formula; space group; case; theory; result
AlNiFeRu; F-43m; uniaxial [111] strain of -1.6%; PBE; "unit-cell parameter a 5.865 angstrom; ρ 7.991 g/cm³; average nearest-neighbour interatomic distance 2.501 angstrom; minimum first-shell distance around Al 2.497 angstrom; longest Al–neighbour distance in the first coordination sphere 2.553 angstrom; mean lateral strain ε_lat 0.379 %"
CrVLi2O4; C2/m; uniaxial [001] strain of +3%; PBE; "unit-cell parameter a 9.867 angstrom; b-axis length 2.890 angstrom; unit-cell parameter c 5.119 angstrom; ρ 4.167 g/cm³; average nearest-neighbour interatomic distance 2.040 angstrom; minimum first-shell distance around O 2.006 angstrom"